Calculated properties

Calculations on Sb substituting for Ge in stannite Cu2ZnGeSe4 (I-42m) (1 in 4) with BEEF-vdW (remark: doubtful: it includes the strain energy of another functional's geometry) yield a substitution energy of 0.76 eV.
With PBEsol, we obtain for an osmium substitutional on iron in CuAl2-type FeGe2 (1/8 substitution) a substitution energy of 0.60 eV.
With r2SCAN, we obtain for Hg substituting for Cd (site 3 of 3) in MgCd3Zn4O8 (Pm) (1 in 6) a substitution energy of 1.94 eV.
Calculations on a tin substitutional on gallium in Y2GaSi2 (P4/mbm) (1/6 substitution) with SevenNet-l3i5 (machine-learned potential) yield a substitution energy of 0.26 eV.
Calculations on a tantalum substitutional on scandium (next to 1 Pd, 4 Rh and 3 Zn) in Sc4Rh2PdZn (R-3m) (1/16 substitution) with SevenNet-l3i5 (machine-learned potential) yield a substitution energy of 1.13 eV.
With LDA, we obtain for a sulfur substitutional on nitrogen in Na5MoNO4 (Cmcm) (1/4 substitution) (remark: doubtful: it includes the strain energy of another functional's geometry) a substitution energy of 0.28 eV.
Calculations on a lanthanum substitutional on yttrium (17-fold site) in Y3Ag3Ga8 (C2/m) (1/6 substitution) with AM05 (remark: doubtful: it includes the strain energy of another functional's geometry) yield a substitution energy of 0.15 eV.
Calculations on Cd substituting for Bi in MgCu4Bi (F-43m) (1 in 4) with PBEsol (remark: doubtful) yield a substitution energy of -0.82 eV.